Crystal & Space group & System & Method & Remark & Result \\
\hline
clean (110) surface of molybdenum & - & N atom (bonded to 2 C and Si, and to Mo of the surface; one of 2 alike) of intact adsorbed SiMe2(NMe2)2, coverage 0.89 per nm² & PBEsol ΔSCF on r2SCAN+rVV10 geometries & not checked against measurements; at best metastable, as a reacted form is lower & binding-energy shift ΔE$_{B}$ of the N 1s level from that of N bound to 2 C and Si in gaseous (CH3)2Si[N(CH3)2]2 after addition of the adsorbate-free surface's work function φ 0.88 eV \\
SiO$_{2}$(101) (α-cristobalite, single SiOH: 4.9 nm⁻²) & - & N atom (in C16H41HfN4; bonded to 2 C and Hf; N-C 1.46 Å, N-Hf 2.11 Å) of reacted Hf(NEt2)4 (turned into C16H41HfN4 (with H from the slab, on O)), coverage 0.61 per nm² & PBEsol ΔSCF on r2SCAN+rVV10 geometries & not checked against measurements; other products may be lower & core-level N 1s binding-energy shift (relative to N bonded to 2 C and Hf in gaseous Hf(NEt2)4) -0.46 eV \\
(2×2)-O/Ru(0001) (0.25 ML, hcp hollow) & - & N atom (bonded to N, and to Ru of the surface) of intact adsorbed N2O, coverage 0.99 per nm² & r2SCAN ΔSCF on r2SCAN+rVV10 geometries & not checked against measurements; at best metastable, as a reacted form is lower & N 1s core-level shift vs. N-bonded N in gaseous N$_{2}$O (adsorbate-free surface work function added to the binding energy) -2.78 eV; initial-state contribution to the N 1s core-level shift relative to N bonded to N in gas-phase N$_{2}$O (work function of the adsorbate-free surface added) 1.40 eV; screening contribution to the N 1s binding energy shift vs. N bonded to N in gaseous N$_{2}$O (adsorbate-free surface work function added) -4.18 eV \\
beta-Si3N4 & P63/m & Ti on Si's site next to a vacancy of N, charge +1, on the N site with 3 Si at 1.73 Å, atom: N with 2 Si at 1.72 to 1.73 Å and 1 Ti at 1.87 Å, 1.9 Å from the defect & r2SCAN ΔSCF & such values missed their lab check & N 1s XPS chemical shift vs. the equivalent site in the defect-free crystal -0.04 eV; N 1s binding energy minus its site-averaged value in the defect-free lattice 0.06 eV; N 1s initial-state CLS vs. the equivalent site in defect-free bulk 0.46 eV; final-state contribution to the N 1s core-level shift relative to the same site in the perfect crystal -0.50 eV \\
clean (110) surface of tungsten & - & N atom (in C2H6N; bonded to 2 C, and to 2 W of the surface) of the adsorbed product of the step SiMe3* → SiMe2* + Me* (earlier: SiMe3(NMe2) dissociates at its bond to NMe2), coverage 0.88 per nm² & RPBE ΔSCF on r2SCAN+rVV10 geometries & not checked against measurements; the product may have lower forms & shift in nitrogen 1s binding energy, after adding the work function of the surface without adsorbate, from that of N bonded to 2 C and one Si in N,N-dimethyltrimethylsilylamine vapour -0.33 eV \\
wurtzite aluminum nitride & - & nitrogen interstitial complexed with a nitrogen interstitial (N$_\text{i}$–N$_\text{i}$), charge -2, atom: N with 1 N at 1.52 Å and 4 Al at 1.77 to 2.11 Å, part of the defect & r2SCAN ΔSCF & such values missed their lab check & ΔE$_{B}$(N 1s) relative to the perfect crystal -1.17 eV; initial-state contribution to the N 1s core-level shift relative to the perfect crystal -1.20 eV; final-state contribution to the N 1s core-level shift relative to the perfect crystal 0.03 eV \\
bare, unpassivated (100) MgO & - & N atom (bonded to 2 C and Hf) of intact adsorbed Hf(NMe2)4, coverage 0.71 per nm² & HSE06 ΔSCF on r2SCAN+rVV10 geometries & not checked against measurements & N 1s XPS peak shift in binding energy, with N bonded to 2 C and one Hf in vapor-phase Hf(NMe2)4 set to zero -1.09 eV \\
bare, unpassivated (110) RuAl & - & N atom (bonded to 2 C and Zr, and to Ru of the surface; one of 2 alike) of intact adsorbed Zr(NMe2)4, coverage 1.00 per nm² & PBEsol ΔSCF on r2SCAN+rVV10 geometries & not checked against measurements & shift in nitrogen 1s binding energy from that of nitrogen bonded to 2 C and Zr in gaseous tetrakis(dimethylamino)zirconium, after addition of the adsorbate-free surface's work function 0.44 eV \\
bare (100)-oriented silicon surface with asymmetric dimers in a primitive (2×2) pattern & - & N atom (in C6H18N3Sn; bonded to 2 C and Sn, and to Si of the surface; one of 2 alike) of reacted Sn(NMe2)4 (split into C6H18N3Sn (on Si) and C2H6N (on Si)), coverage 0.85 per nm² & HSE06 ΔSCF on r2SCAN+rVV10 geometries & not checked against measurements; other products may be lower & ΔBE(N 1s) relative to N bound to 2 C and Sn in TDMASn vapor 0.91 eV \\
Si$_{3}$N$_{4}$ with an overlayer of SiO$_{2}$ (model 2) & - & N atom (bonded to 2 Si at 1.66 to 1.68 Å with an angle of 88°; 0.0 Å from the defect's centre; 1.3 Å into the amorphous Si3N4 from the interface) at an N dangling bond (backed by two Si) (charge -1; 1.3 Å into the amorphous Si3N4 from the interface) in a stack & r2SCAN ΔSCF on HSE06 geometries & atoms' shifts narrowly missed their lab check; one small model of the interface & ΔE$_{B}$(N 1s) relative to the same atom in the defect-free system -2.81 eV \\
bare NiAl(110) & - & N atom (bonded to 2 H and N, and to Al of the surface) of intact adsorbed N2H4, coverage 1.08 per nm² & PBEsol ΔSCF on r2SCAN+rVV10 geometries & not checked against measurements & N 1s CLS (reference: N bonded to 2 H and N in N$_{2}$H$_{4}$ gas, adsorbate-free surface WF added) -0.34 eV \\
Al$_{0.25}$Ga$_{0.75}$N capped with Si$_{3}$N$_{4}$ on its polar surfaces & - & N atom (bonded to 1 Al at 1.89 Å and 3 Ga at 1.95 Å; 1.4 Å into the Al0.25Ga0.75N from the interface at the metal face (0001) of Al0.25Ga0.75N) in a stack & HSE06 ΔSCF & atoms' shifts narrowly missed their lab check; one small model of the interface & nitrogen 1s binding energy minus its average over the interior of the Al$_{0.25}$Ga$_{0.75}$N -0.07 eV \\